Calculated properties

When NbMo3Se8 (Pmm2) (+1.5% uniaxial strain along [001]) is calculated with PW91, the electronic DOS in a window of about ±0.4 eV centered on the Fermi energy is 0.269 states/eV per atom.

We ran GGA-PBEsol on a nanosheet of GaSe (gallium selenide) and found that its IP is 5.85 eV.

When a nanosheet of WSSe (ε = +4% along the shortest lattice translation, zero transverse strain) is calculated with GGA-PBEsol, the energy relative to the unstrained structure is 18.07 meV atom⁻¹ and the uniaxial stress (tension positive) is 4.846 N/m.

When a nanosheet of WS2 (tungsten disulfide) (both in-plane lattice constants changed by +1%) is calculated with HSE06@PBE, the conduction band minimum below the vacuum level is 3.75 eV.

When Hf3ZrO8 (Cmmm) is calculated with r2SCAN meta-GGA (remark: doubtful), the reciprocal of the direction-averaged inverse hole effective mass is 0.710 m0.

We ran r2SCAN meta-GGA on Sr3Co2O5 (Immm, No. 71) and found that its largest local spin magnetic moment μ_spin is 2.500 Bohr magnetons.

We ran r2SCAN meta-GGA on VNbO4 (I-4m2, No. 119) (remark: doubtful: it includes the strain energy of another functional's geometry) and found that its structural energy difference relative to the P21/c form is 40.80 meV atom⁻¹.

We ran RPBE on AgAuSn (I4/mmm) (remark: doubtful: it includes the strain energy of another functional's geometry) and found that its formation enthalpy is 0.00 eV atom⁻¹.